Computed values

Calculations on a neutral Al-on-Ga antisite in CuPt-ordered GaAlAs2 [R3m] (28-atom cell) with PBE0@PBE yield a computed largest gap near E_F of 2.357 eV and a computed energy separation between the highest filled and lowest empty states of 2.357 eV.

Calculations on Hf-site Nb (Nb_Hf) in baddeleyite-type HfO2 (25% Nb) with r²SCAN+rVV10 yield a computed largest gap near E_F of 2.942 eV and a computed energy separation between the highest filled and lowest empty states of 0.476 eV. When undoped HfO2 (monoclinic, P21/c) is measured, the band gap is 5.7 eV.

With TPSS, we obtain for SrZnNF [P4/nmm] a computed largest gap near E_F of 1.420 eV and a computed energy separation between the highest filled and lowest empty states of 1.420 eV.

With PBE+D3(BJ), we obtain for N-site C (C_N) (site 4 of 8) in GeN4Si2 [Pm, No. 6] (1 in 16) a computed largest gap near E_F of 2.580 eV and a computed energy separation between the highest filled and lowest empty states of 0.580 eV.

With HSE03, we obtain for S5Se2Sn4Te [Cm, No. 8] a computed largest gap near E_F of 0.604 eV and a computed energy separation between the highest filled and lowest empty states of 0.604 eV.

With PW91, we obtain for Zn-site Ga (Ga_Zn) in Al2O4Zn [I41/amd, No. 141] (1 in 4) a computed largest gap near E_F of 3.551 eV and a computed energy separation between the highest filled and lowest empty states of 0.000 eV.

With PBE, we obtain for Sb substituting for Ge in Zn2SnGeO6 [R3] (1 in 4) a computed largest gap near E_F of 0.834 eV and a computed energy separation between the highest filled and lowest empty states of 0.000 eV.

With LDA, we obtain for P-site S (S_P) (site 2 of 2) in As2B5P3 [Imm2, No. 44] (16.7% S) a computed largest gap near E_F of 0.888 eV and a computed energy separation between the highest filled and lowest empty states of 0.000 eV.